(Sc, Ta) co-doped anatase TiO₂ (1 Sc_Ti + 1 Ta_Ti in 16 f.u.), stress-free orthorhombic cell (Pmm2), most stable ordering examined, axes of the anatase prototype with a ≤ b | PBEsol on r2SCAN+rVV10 geometries (remark: not checked against measurements) | average BEC of Ta along a: 7.24 e | average Z*bb(Ta): 6.30 e | mean Born effective charge Z*cc of Ta: 6.85 e | average BEC of O along a: -3.20 e | average Z*bb(O): -3.18 e | mean Born effective charge Z*cc of O: -2.79 e
rutile TiO2 with 1 Al for Ti and 1 Ta for Ti in 8 formula units, lowest arrangement found, (001) film at -2% biaxial strain, space group Cm, the ideal rutile cell's axes a ≤ b | PBEsol on r2SCAN+rVV10 geometries (remark: not checked against measurements) | average BEC of Ta along a: 7.28 e | average Z*bb(Ta): 7.28 e | mean Born effective charge Z*cc of Ta: 8.53 e | average BEC of O along a: -3.01 e | average Z*bb(O): -3.01 e | mean Born effective charge Z*cc of O: -3.39 e